Compound; System; Method; Shortest nonbonded distance from adsorbate H to surface H [Å]; Largest change in Si-H bond length on adsorption [Å]; Largest change in Si-N bond length on adsorption [Å]
SiH3(NMe2) adsorbed on Ge(110), with one H on each top Ge atom; molecularly adsorbed at 0.74 per nm²; r²SCAN+rVV10; 2.29; 0.013; 0.010